Calculated properties

| formula | system | theory | remark | result |
|---|---|---|---|---|
| Mg segregant at the O-terminated Rh(111)/SiO₂(0001) coincidence interface (SiO₂ as α-quartz) | one impurity atom per 0.81 nm², near-coincidence match of 13:4 surface cells, in-plane rotation 13.9°, misfit accommodated by straining SiO₂ -1.5% and -1.5% | PBEsol | not checked against measurements; an idealized interface, with no sites tried inside the SiO2; a lower, rearranged form isn't counted | segregation energy from a substitutional site in bulk Rh (negative if bound) (most stable site) -2.45 eV |
| Zn at the Rh(111)/TiN(111) coincidence interface with N-terminated TiN | solute at the most open of the Rh sites, 1.00 nm² of interface per solute, matching 16:13 surface unit cells, rotated 13.9°, TiN at -0.4% and -0.4% strain | r²SCAN | not checked against measurements; an idealized interface, with no sites tried inside the TiN | segregation energy from a substitutional site in bulk Rh (negative if bound) -0.13 eV |